{"formula": "OsSbO4", "sg": "C2/c", "xc": "DFT-HSE06", "calculated direct band gap [eV]": 1.35}
{"formula": "barium yttrium oxide (BaY2O4)", "sg": "Pnma", "xc": "DFT-HSE06", "net spin moment [Bohr magnetons per atom]": 0.00}